Computed values

We ran PBEsol on CoNi3 (Cmmm) (-1% biaxial strain in the (001) plane) and found that its length of lattice vector a is 4.844 angstrom, its b-axis lattice constant is 6.890 angstrom, its unit cell dimension c is 2.456 angstrom, its mass density is 9.520 g/cc, its mean distance to the closest neighbouring atom is 2.422 angstrom and its shortest Co–X distance (X in the first shell) is 2.422 angstrom. We ran HSE06@PBE on rhombohedral Al2 Bi1 Lu1 O6 (R32) and found that its calculated band gap is 3.7 eV.